DFT results

KV4S8 in R3m, (10-14) surface; r2SCAN; adsorption energy of H by r2SCAN -0.18 eV; adsorption energy of OH by r2SCAN 0.29 eV; adsorption energy of H less that of OH by r2SCAN -0.47 eV
tetragonal AlIrNiMg<sub>2</sub>(001) surface in #107, slab: large; r2SCAN; adsorption energy of H by r2SCAN -0.22 eV; adsorption energy of CO by r2SCAN -1.11 eV; adsorption energy of H less that of CO by r2SCAN 0.88 eV
Ti$_2$CN in R$\bar{3}$m, No. 166, (10$\bar{1}$4) slab, slab: large; r2SCAN; adsorption energy of H by r2SCAN 0.09 eV